Calculated properties

At the r²SCAN+rVV10 level, LiAlSe2 (I-42d) shows a binding energy of a hydrogen-like donor of 130.2 meV, an orbital radius of a hydrogen-like donor of 8.1 Å and a static permittivity that screens a point charge of 6.9.